Simulation summary

Crystal, Case, Method, Remark, Result
amorphous SiO2 with 4.1 OH/nm², "reaction [C2H3O2]* + RuCpEt(CO)2 → [C2H3O2]Ru(C5H5)Et(CO)* + CO (RuCpEt(CO)2 = dicarbonyl(cyclopentadienyl)(ethyl)ruthenium) at a full inhibitor layer of acetic acid (bound by AcOH + OH* → C2H3O2* + H2O; 3.4 per nm²), 1.45 nm² of surface per supercell", ωB97M-V//r2SCAN+rVV10, not checked against measurements; an unconfirmed saddle; one patch of a glass that a learned potential made; the slab has a lower form, ETS relative to the separated reactants 1.68 eV; activation barrier from the adsorbed state 2.47 eV
clean (110) facet of W, "triisobutylaluminium adsorbed on a full inhibitor layer of aniline (bound by aniline → C6H6N* + ½ H2; 2.7 per nm²), 1.48 nm² of surface per supercell", r2SCAN+rVV10, -, shortest distance from the molecule's Al to an inhibitor's N 2.07 angstrom; height of the precursor Al atom above the topmost heavy atom of the undisturbed layer -0.4 angstrom; net QTAIM (Bader) charge of the adsorbed species 0.02 e
bare Cu(111), "reaction C4H9S* + H2 → Et2S + H* at a full inhibitor layer of diethyl sulfide (bound by Et2S → C4H9S* + ½ H2; 2.7 per nm²), 1.48 nm² cell, gas at 10 Pa", transition-state theory on optB88-vdW//r2SCAN+rVV10, r2SCAN+rVV10 missed its lab check on layers' densities and losses; other bonds change too, "log10 of the net rate per site in s⁻¹ at 150 °C, ignoring competing reactions -5.2; log10 of the net rate per site in s⁻¹ at 250 °C, ignoring competing reactions -3.6; log10 of the net rate per site in s⁻¹ at 350 °C, ignoring competing reactions -2.5; log10 of the net rate per site in s⁻¹ at 450 °C, ignoring competing reactions -1.7"
amorphous HfO2 with 6.7 OH/nm², "reaction O-[C6H12BO2]* + HfCl4 → O-HfCl3* + [C6H12BO2]Cl at a full inhibitor layer of pinacolborane (bound by HBpin + H* → BC6H12O2* + H2; 3.3 per nm²), less one molecule per cell,, supercell area 1.19 nm², p_gas = 10 Pa", transition-state theory on r2SCAN+rVV10, not checked against measurements; one patch of a glass that a learned potential made; with estimated vibrations, "log10 of the net rate per site in s⁻¹ at 150 °C, ignoring competing reactions -6.0; log10 of the net rate per site in s⁻¹ at 250 °C, ignoring competing reactions -4.9; log10 of the net rate per site in s⁻¹ at 350 °C, ignoring competing reactions -4.2"
bare TiN(100) slab, "reaction [C6H6N]* + ZrCp(NMe2)3 → NMe2* + [C6H6N]Zr(C5H5)(NMe2)2* (ZrCp(NMe2)3 = (cyclopentadienyl)tris(dimethylamido)zirconium) at a full inhibitor layer of aniline (bound by aniline → C6H6N* + ½ H2; 4.5 per nm²), less one molecule per cell,, supercell area 1.78 nm², p_gas = 10 Pa", transition-state theory on optB88-vdW//r2SCAN+rVV10, not checked against measurements; with estimated vibrations, "log10 of the surface reaction rate constant relative to the adsorbed state, k in s⁻¹, T = 250 °C -13.9"
clean (0001) facet of Ru, "reaction [C3H4F3S]* + Ru(tmm)(CO)3 → [C3H4F3S]Ru(tmm)(CO)2* + CO (Ru(tmm)(CO)3 = tricarbonyl(trimethylenemethane)ruthenium) at a full inhibitor layer of CF3C2H4SH (bound by CF3C2H4SH → C3H4SF3* + ½ H2; 5.7 per nm²), less one molecule per cell,, 1.57 nm² of surface per supercell", optB88-vdW//r2SCAN+rVV10, not checked against measurements; other bonds change too; the reference layer relaxed to a lower form, "reaction energy to the adsorbed products, relative to the separated reactants -0.18 eV"
Mo(110) with a (2×1) overlayer of 0.5 ML O in threefold hollow sites, "reaction MoCl5 → MoCl4* + Cl* at a full inhibitor layer of (dimethylamino)trimethylsilane (bound by SiMe3(NMe2) → SiC3H9* + C2H6N*; 1.1 per nm²), less one molecule per cell,, 1.82 nm² of surface per supercell", rev-vdW-DF2//r2SCAN+rVV10, not checked against measurements; other bonds change too, "reaction energy to the adsorbed products, relative to the separated reactants -3.83 eV"